Computed values

monoclinic GeKRbS3 (space group C2/m, monoclinic) by r²SCAN+rVV10 → E_form -1.12 eV atom⁻¹
Ba3Zn2In4 (space group C2/m) by r2SCAN → avg. Bader charge (Ba) 1.18 e, avg. Bader charge (Zn) -0.45 e, avg. Bader charge (In) -0.66 e
orthorhombic GaPtScY (space group Amm2, orthorhombic) by r2SCAN → width of the photon-energy range with hyperbolic dispersion 0.00 eV, mean interband ε″ (800–2500 nm) 41
hexagonal HfRuSn (space group P-62m, hexagonal) by r2SCAN → DOS(EF) 0.30 per eV per atom
triclinic C10H16N6O4S (space group P-1, triclinic) by r²SCAN + SOC → spin splitting of the valence band 0.00 meV, valence-band linear Rashba/Dresselhaus spin-splitting coefficient 0.00 eV Å, conduction-band spin splitting 0.00 meV, spin-splitting strength α in the conduction band 0.00 eV Å
triclinic C14H18BrNO3S (space group P-1, triclinic) by r²SCAN+rVV10 → hole eff. mass (17° from c) 36 m_e
tetragonal CuEuGa3 (space group I4mm, tetragonal) by r2SCAN → Re εr at 633 nm wavelength -5.3, ε″(633 nm) 23
tetragonal Ag2InMgS4 (space group I-4, tetragonal) by r2SCAN → imaginary dielectric function ε2 (interband only) at 0.5 eV 7.7, imaginary dielectric function ε2 (interband only) at 0.75 eV 6.2, imaginary dielectric function ε2 (interband only) at 1 eV 4.5, imaginary dielectric function ε2 (interband only) at 1.25 eV 2.1, imaginary dielectric function ε2 (interband only) at 1.5 eV 1.1, imaginary dielectric function ε2 (interband only) at 2 eV 0.72
ScNi5P2 (space group Immm) by r2SCAN → first-neighbor distance r(Ni–P) 2.14 angstrom, first-neighbor distance r(Sc–P) 2.75 angstrom
tetragonal CaMg5Y2 (space group I4/mmm, tetragonal) by r2SCAN → ⟨V_Bader⟩(Ca) 17.0 Å³, ⟨V_Bader⟩(Y) 24.6 Å³, ⟨V_Bader⟩(Mg) 30.0 Å³
monoclinic Al2Pd8Si (space group C2/m, monoclinic) by r2SCAN → colour parameter L* 80, CIELAB a* (+ red, − green) -1, b* (CIELAB color) 6, chroma (C*ab) 6
monoclinic arsenic triselenide (space group C2/m, monoclinic) by HSE06 → computed electronic band gap 1.06 eV; vs measured: As2Se3 (amorphous): optical gap 1.76 eV (Tauc plot)